Simulation summary

Compound, Space group, Method, Elastic constant (C11) [GPa], Elastic constant (C12) [GPa], Elastic constant (C13) [GPa], Elastic constant (C33) [GPa], Elastic constant (C44) [GPa]
La2Mg6Sc, P6/mmm, r2SCAN meta-GGA, 83.6, 21.1, 17.7, 65.7, 18.1